the dipolar dissociation (DD) channel e⁻ + RuOF → O⁻ + [RuF]⁺ + e⁻ (gas phase) was studied in CCSD(T)//ωB97X-D3(BJ) (remark: not checked against measurements; some of this molecule's thresholds have a large triples correction; a ground state's spin is unsure), where its thermodynamic threshold (T = 0 K) equals 12.16 eV.
Within ωB97M-V//ωB97X-D3(BJ), the gas-phase ion-pair formation e⁻ + CoCl2(NMe3) → CoCl2⁻ + NMe3⁺ + e⁻ (remark: not checked against measurements) is found to have a thermodynamic threshold (T = 0 K) of 6.49 eV.
Within PBE0-D3(BJ)//ωB97X-D3(BJ), the gas-phase dissociative ionization e⁻ + Al(O)Me → AlMe⁺ + O + 2 e⁻ (remark: not checked against measurements) is found to have a thermodynamic threshold (T = 0 K) of 12.70 eV.
Within r²SCAN-D4//ωB97X-D3(BJ), dissociative ionization of gaseous SeO(OH)$_2$ by electron impact to give SeO(OH) + OH⁺ + 2 e⁻ (remark: not checked against measurements) is found to have a thermodynamic threshold (T = 0 K) of 15.74 eV.
the gas-phase dissociative electron attachment e⁻ + MeCHO → CH3CO⁻ + H (parent molecule: acetaldehyde) was studied in B2GP-PLYP-D3(BJ)//ωB97X-D3(BJ) (remark: not checked against measurements), where its thermodynamic threshold (T = 0 K) equals 3.38 eV.
the gas-phase DEA reaction NiOI + e⁻ → NiI⁻ + O was studied in B2GP-PLYP-D3(BJ)//ωB97X-D3(BJ) (remark: not checked against measurements; a ground state's spin is unsure; an electronic state is unsure), where its thermodynamic threshold (T = 0 K) equals 1.84 eV.
Within B2GP-PLYP-D3(BJ)//ωB97X-D3(BJ), the gas-phase dissociative electron attachment e⁻ + GaCl(NEtMe) → GaCl + NEtMe⁻ (remark: not checked against measurements) is found to have a thermodynamic threshold (T = 0 K) of 0.34 eV.
Within ωB97M-V//ωB97X-D3(BJ), the gas-phase dissociative ionization e⁻ + Hf(OMe)4(NHMe2) → Hf(OMe)4 + HNMe2⁺ + 2 e⁻ (remark: not checked against measurements) is found to have a thermodynamic threshold (T = 0 K) of 8.98 eV.
the gas-phase dissociative electron attachment e⁻ + HfCpF2 → HfF2⁻ + Cp was studied in CCSD(T)//ωB97X-D3(BJ) (remark: not checked against measurements), where its thermodynamic threshold (T = 0 K) equals 3.42 eV.
Within PBE0-D3(BJ)//ωB97X-D3(BJ), the gas-phase dissociative electron attachment e⁻ + GaMe3(NCMe) → GaMe2(NCMe) + CH3⁻ (NCMe: acetonitrile) (remark: not checked against measurements) is found to have a thermodynamic threshold (T = 0 K) of 3.26 eV.
Within r²SCAN-D4//ωB97X-D3(BJ), the gas-phase dissociative ionization e⁻ + SiMe3(nPr) → SiMe3 + nPr⁺ (rearranged) + 2 e⁻ (remark: not checked against measurements) is found to have a thermodynamic threshold (T = 0 K) of 10.69 eV.
Within CCSD(T)//ωB97X-D3(BJ), the gas-phase dissociative electron attachment e⁻ + BMe(OMe)2 → BMe(OMe)⁻ + OCH3 (remark: not checked against measurements) is found to have a thermodynamic threshold (T = 0 K) of 5.55 eV.
Within PBE0-D3(BJ)//ωB97X-D3(BJ), the dipolar dissociation (DD) channel e⁻ + HfOI → I⁻ + [HfO]⁺ + e⁻ (gas phase) (remark: not checked against measurements) is found to have a thermodynamic threshold (T = 0 K) of 7.75 eV.
the gas-phase ion-pair formation e⁻ + GeHMe → GeH⁺ + CH3⁻ + e⁻ was studied in PBE0-D3(BJ)//ωB97X-D3(BJ) (remark: not checked against measurements), where its thermodynamic threshold (T = 0 K) equals 10.56 eV.
Within PBE0-D3(BJ)//ωB97X-D3(BJ), the gas-phase dissociative ionization e⁻ + WO(NMe2)2 → WO(NMe2)⁺ + NMe2 + 2 e⁻ (remark: not checked against measurements; a ground state's spin is unsure) is found to have a thermodynamic threshold (T = 0 K) of 11.24 eV.
the gas-phase dissociative ionization e⁻ + MoCl5(OMe2) → MoCl5 + Me2O⁺ + 2 e⁻ was studied in PBE0-D3(BJ)//ωB97X-D3(BJ) (remark: not checked against measurements), where its thermodynamic threshold (T = 0 K) equals 10.19 eV.